monoclinic LiAcMgSe3 [P2_1/m, #11] / r²SCAN / [101] hole mass 0.39 mₑ / m_h* along b 2.0 mₑ / effective mass of holes in a direction inclined at 5° to [10−1] 5.5 mₑ